| Formula | System | Theory | d<sub>min</sub>(Cl-Cu) [Å] | net Bader charge of the Cl solute atom [e] | Expansion normal to the boundary relative to the clean boundary [Å] |
|---|---|---|---|---|---|
| Cl at the Σ5 (310)[001] symmetric tilt grain boundary in fcc Cu | substitutional at Cu site, 1.24 solute atoms/nm² | r²SCAN | 2.24 | -0.62 | 0.11 |